First-principles data

A sodium dopant on a magnesium site next to a sodium dopant on a magnesium site (Na_Mg–Na_Mg) in MgO (charge 0, spin 1, about D2h symmetry, nucleus: Mg with 6 O at 2.07 to 2.20 Å, 4.5 Å from the atom with the most spin, mean of 4 alike) was studied in HSE06 (remark: HSE06, which gave the structure, may spread the hole too far; the isotropic part lacks core polarization), where its isotropic part of the ²⁵Mg hyperfine tensor equals 0.57 MHz and its ²⁵Mg axial hyperfine parameter b (A∥ = a + 2b) equals -0.11 MHz.